First-principles data

Q: What does r2SCAN give for Ti6IrCu (space group P21/m, no. 11) (remark: the magnetic order is undecided)?
A: The magnetic moment per atom is 0.0 Bohr magnetons per atom.

Q: What does r²SCAN+rVV10 give for YbYI5 (space group Cmcm, no. 63)?
A: The density ρ is 5.53 g cm⁻³, the decomposition energy (negative if stable) is 64 meV per atom, the cohesion energy is 3.59 eV per atom and the electronic DOS g(E_F) is 0.61 per eV per atom.

Task: estimate the r2SCAN result for Ga2IrO6 (space group P42/mnm, no. 136).
Answer: density ρ 7.72 g cm⁻³, decomposition energy (negative if stable) 46 meV per atom and cohesion energy 4.75 eV per atom

Q: What does r²SCAN+rVV10 give for MnNb3Se8 (space group R3m, no. 160)?
A: The cell volume per atom is 22 Å^3/atom.

Task: estimate the r2SCAN result for CoSn (space group R-3m) (remark: the magnetic order is undecided).
Answer: highest magnetic moment on any atom 1.67 μ_B, saturation magnetisation μ_0M_s 0.47 T, modulus of the electron spin polarization P(E_F) 6 % and energy gain of the FM state over the most stable alternative spin configuration 4 meV per magnetic atom

Q: What does r²SCAN+rVV10 give for CoTiW2S6 (space group Pmmn)?
A: The cell volume per atom is 16 Å^3/atom.

Task: estimate the r2SCAN result for Mn4NiRhGaSi (space group Pmm2).
Answer: energy lowering from the most stable collinear to a spiral spin structure 16.6 meV per magnetic atom, turn angle per unit length of the magnetic spiral 206 ° per nm, real-space periodicity of the spiral magnetic order 17 Å and spin-spiral turn angle between the closest neighbors that turn, measured from collinear alignment 41 deg

Task: estimate the r2SCAN result for Ti4VNi2Cu (space group P4/mmm, no. 123).
Answer: density ρ 6.24 g cm⁻³, decomposition energy (negative if stable) 52 meV per atom, cohesion energy 4.77 eV per atom and electronic DOS g(E_F) 0.99 per eV per atom

Q: What does AFQMC on the volume (with the RPA's size correction) give for AgThNTe (space group P4/nmm)?
A: The AFQMC equilibrium volume is 21.85 Å^3/atom, the relative change in cell volume on going from DFT to auxiliary-field QMC is -1.5 % and the AFQMC bulk modulus is 79 GPa.

Q: What does r2SCAN give for TiCrB4 (space group P6/mmm, no. 191)?
A: The compression modulus is 247 GPa.

Q: What does r2SCAN give for LaV3SiBi (space group P-6m2)?
A: The cell volume per atom is 21 Å^3/atom.

Task: estimate the r2SCAN result for Sc2In2N3 (space group P-3m1).
Answer: ΔH_f -1.2 eV per atom